DFT results

At the r2SCAN+D3(BJ) level, a (110)-oriented surface of Ag4Cu [P4/mmm] (d_slab = 6.1 Å) shows a N(E) within ~0.2 eV of E_F of 0.287 states/eV per atom.